Calculated properties

At the G0W0@ωB97X-D3(BJ)//ωB97X-D3(BJ) level, gaseous MgO (name: magnesium monoxide) (remark: not checked against measurements; spin-contaminated) shows a vertical ionization energy from occupied level 8 (counted from the HOMO, degenerate levels as one) of 28.3 eV. At the G0W0@ωB97X-D3(BJ)//ωB97X-D3(BJ) level, gaseous TeMe(NHtBu) (name: (tert-butylamido)(methyl)tellurium) (remark: not checked against measurements) shows a vertical ionization energy from occupied level 8 (counted from the HOMO, degenerate levels as one) of 13.2 eV, a vertical ionization energy from occupied level 9 (counted from the HOMO, degenerate levels as one) of 14.0 eV, a vertical ionization energy from occupied level 10 (counted from the HOMO, degenerate levels as one) of 14.4 eV, a vertical ionization energy from occupied level 11 (counted from the HOMO, degenerate levels as one) of 15.2 eV, a vertical ionization energy from occupied level 12 (counted from the HOMO, degenerate levels as one) of 16.0 eV and a vertical ionization energy from occupied level 13 (counted from the HOMO, degenerate levels as one) of 18.0 eV. According to G0W0@ωB97X-D3(BJ)//ωB97X-D3(BJ), gaseous AlMe2(CF3) (name: dimethyl(trifluoromethyl)aluminium) (remark: not checked against measurements) has a vertical ionization energy from occupied level 8 (counted from the HOMO, degenerate levels as one) of 15.1 eV, a vertical ionization energy from occupied level 9 (counted from the HOMO, degenerate levels as one) of 16.2 eV, a vertical ionization energy from occupied level 10 (counted from the HOMO, degenerate levels as one) of 18.7 eV, a vertical ionization energy from occupied level 11 (counted from the HOMO, degenerate levels as one) of 19.2 eV, a vertical ionization energy from occupied level 12 (counted from the HOMO, degenerate levels as one) of 22.4 eV and a vertical ionization energy from occupied level 13 (counted from the HOMO, degenerate levels as one) of 22.6 eV. At the G0W0@ωB97X-D3(BJ)//ωB97X-D3(BJ) level, gaseous ZnH(NHtBu) (name: (tert-butylamido)hydridozinc) (remark: not checked against measurements) shows a vertical ionization energy from occupied level 8 (counted from the HOMO, degenerate levels as one) of 14.1 eV, a vertical ionization energy from occupied level 9 (counted from the HOMO, degenerate levels as one) of 15.1 eV, a vertical ionization energy from occupied level 10 (counted from the HOMO, degenerate levels as one) of 15.2 eV, a vertical ionization energy from occupied level 11 (counted from the HOMO, degenerate levels as one) of 15.7 eV, a vertical ionization energy from occupied level 12 (counted from the HOMO, degenerate levels as one) of 16.9 eV and a vertical ionization energy from occupied level 13 (counted from the HOMO, degenerate levels as one) of 16.9 eV. At the G0W0@ωB97X-D3(BJ)//ωB97X-D3(BJ) level, gaseous TeO2F2 (name: difluorodioxotellurium) (remark: not checked against measurements) shows a vertical ionization energy from occupied level 8 (counted from the HOMO, degenerate levels as one) of 18.9 eV, a vertical ionization energy from occupied level 9 (counted from the HOMO, degenerate levels as one) of 22.0 eV, a vertical ionization energy from occupied level 10 (counted from the HOMO, degenerate levels as one) of 30.4 eV, a vertical ionization energy from occupied level 11 (counted from the HOMO, degenerate levels as one) of 31.6 eV, a vertical ionization energy from occupied level 12 (counted from the HOMO, degenerate levels as one) of 38.3 eV and a vertical ionization energy from occupied level 13 (counted from the HOMO, degenerate levels as one) of 39.0 eV. At the G0W0@ωB97X-D3(BJ)//ωB97X-D3(BJ) level, gaseous EtNH2 (name: ethylamine) (remark: not checked against measurements) shows a vertical ionization energy from occupied level 8 (counted from the HOMO, degenerate levels as one) of 20.6 eV, a vertical ionization energy from occupied level 9 (counted from the HOMO, degenerate levels as one) of 23.8 eV and a vertical ionization energy from occupied level 10 (counted from the HOMO, degenerate levels as one) of 27.9 eV.